HSE06 + SOC run on Zn2Cu2Ca3As4 in P-3m1 finished: Seebeck tensor component Scc at 300 K without doping = 219 μV K⁻¹
r2SCAN run on MgGeIrO6 in P-31c, 193Ir Mössbauer spectroscopy finished: quadrupole splitting (QS) at the Ir site = 1.06 mm/s, electric field gradient (EFG) Vzz at iridium nuclei = 6.84 ×10²¹ V/m², η of the EFG at Ir = 0.07